First-principles data

With optB88-vdW//rev-vdW-DF2, we obtain for the reaction Si(CH3)2(N(C(CH3)(NCH(CH3)2))(CH(CH3)2))* → iPr-amd* + Si(CH3)2* on Co(0001) (iPr-amd: N,N'-diisopropylacetamidinate) (remark: not checked against measurements) a reaction energy (each species adsorbed separately) of -0.21 eV.